{"formula": "CsZr3F13", "sg": "P63mc", "xc": "r²SCAN+rVV10", "density [g/cm³]": 4.27, "energy above competing phases [meV/atom]": 37, "cohesive energy [eV/atom]": 5.75}
{"formula": "Cu2Si5", "sg": "R-3m, rhombohedral", "case": "no spin", "xc": "DFT-r2SCAN", "density [g/cm³]": 3.62, "cohesive energy [eV/atom]": 4.42, "states at Fermi level [per eV per atom]": 0.104}
{"formula": "HfMn3Rh3Pd", "sg": "R-3m, rhombohedral", "xc": "DFT-r2SCAN", "density [g/cm³]": 10.44, "cohesive energy [eV/atom]": 5.19, "states at Fermi level [per eV per atom]": 0.209}
{"formula": "Cs3BiTe3", "sg": "P2_13, cubic", "xc": "r²SCAN+rVV10", "density [g/cm³]": 4.78, "energy above competing phases [meV/atom]": -22, "cohesive energy [eV/atom]": 2.76}
{"formula": "Ca3NbO6", "sg": "P2_1, monoclinic", "xc": "DFT-r2SCAN", "density [g/cm³]": 3.86, "energy above competing phases [meV/atom]": 83, "cohesive energy [eV/atom]": 5.97}
{"formula": "Ba3P2F4", "sg": "C222_1, orthorhombic", "xc": "DFT-r2SCAN", "density [g/cm³]": 4.32, "energy above competing phases [meV/atom]": 30, "cohesive energy [eV/atom]": 4.91}
{"formula": "MnGeSi2N5", "sg": "Cm", "xc": "DFT-r2SCAN", "density [g/cm³]": 4.65, "energy above competing phases [meV/atom]": 156, "cohesive energy [eV/atom]": 5.18}
{"formula": "Cr2VO5", "sg": "C2/c", "xc": "r²SCAN+U", "density [g/cm³]": 4.87, "energy above competing phases [meV/atom]": 32}
{"formula": "Zr2Re3Zn", "sg": "R-3m, rhombohedral", "xc": "DFT-r2SCAN", "density [g/cm³]": 13.13, "energy above competing phases [meV/atom]": 19, "cohesive energy [eV/atom]": 6.30, "states at Fermi level [per eV per atom]": 0.50}
{"formula": "Lu2MoN4", "sg": "Fd-3m, cubic", "case": "no spin", "xc": "DFT-r2SCAN", "density [g/cm³]": 8.93, "cohesive energy [eV/atom]": 6.04}
{"formula": "CoWO3(CO3)", "sg": "P21/c", "xc": "r²SCAN+U+rVV10", "density [g/cm³]": 6.20, "energy above competing phases [meV/atom]": 35}
{"formula": "Sr2Zn2SiN4", "sg": "P2_1/c, monoclinic", "xc": "DFT-r2SCAN", "density [g/cm³]": 5.15, "energy above competing phases [meV/atom]": 10, "cohesive energy [eV/atom]": 4.22}
{"formula": "La2FeTe4", "sg": "Immm, orthorhombic", "xc": "r²SCAN+rVV10", "density [g/cm³]": 6.86, "energy above competing phases [meV/atom]": 49, "cohesive energy [eV/atom]": 4.70, "states at Fermi level [per eV per atom]": 0.23}
{"formula": "Zn3HfO5", "sg": "Pc, monoclinic", "xc": "DFT-r2SCAN", "density [g/cm³]": 7.29, "energy above competing phases [meV/atom]": 30, "cohesive energy [eV/atom]": 5.10}
{"formula": "Bi2O3", "sg": "R3", "xc": "DFT-r2SCAN", "density [g/cm³]": 7.76, "energy above competing phases [meV/atom]": 135, "cohesive energy [eV/atom]": 3.77, "experimental value": "Bi2O3 (P21/c): cohesive energy = 3.61 eV per atom (heats of formation); Bi2O3 (α (bismite), P21/c): density = 9.371 g/cm³ (298 K, X-ray density)"}
{"formula": "AgAuCF6", "sg": "P-1, triclinic", "xc": "r²SCAN+rVV10", "density [g/cm³]": 6.03, "energy above competing phases [meV/atom]": 45, "cohesive energy [eV/atom]": 3.77, "states at Fermi level [per eV per atom]": 0.03}
{"formula": "SrCu2F6", "sg": "Fmmm, orthorhombic", "xc": "DFT-r2SCAN", "density [g/cm³]": 4.51, "energy above competing phases [meV/atom]": 105, "cohesive energy [eV/atom]": 4.19}
{"formula": "Mo10O27", "sg": "P2/m, monoclinic", "xc": "r²SCAN+U", "density [g/cm³]": 3.81, "states at Fermi level [per eV per atom]": 0.039}
{"formula": "Zn3InSi", "sg": "P3, trigonal", "xc": "DFT-r2SCAN", "density [g/cm³]": 6.13, "energy above competing phases [meV/atom]": 78, "cohesive energy [eV/atom]": 2.22, "states at Fermi level [per eV per atom]": 0.24}
{"formula": "CoTi2Te5", "sg": "P6_3/mmc, hexagonal", "xc": "r²SCAN+rVV10", "density [g/cm³]": 6.24, "energy above competing phases [meV/atom]": 134, "cohesive energy [eV/atom]": 3.94, "states at Fermi level [per eV per atom]": 0.58}
{"formula": "Ta4Ge", "sg": "P2, monoclinic", "xc": "DFT-r2SCAN", "density [g/cm³]": 15.08, "energy above competing phases [meV/atom]": 59, "cohesive energy [eV/atom]": 7.35, "states at Fermi level [per eV per atom]": 0.65}
{"formula": "Hf5B2", "sg": "P-6m2, hexagonal", "xc": "DFT-r2SCAN", "density [g/cm³]": 12.65, "energy above competing phases [meV/atom]": 45, "cohesive energy [eV/atom]": 6.73, "states at Fermi level [per eV per atom]": 0.70}
{"formula": "Be37Si5P26", "sg": "C222, orthorhombic", "xc": "SCAN", "density [g/cm³]": 2.29}
{"formula": "Cu2HfO4", "sg": "Imma", "xc": "DFT-r2SCAN", "density [g/cm³]": 7.65, "energy above competing phases [meV/atom]": 208, "cohesive energy [eV/atom]": 5.51, "states at Fermi level [per eV per atom]": 0.18}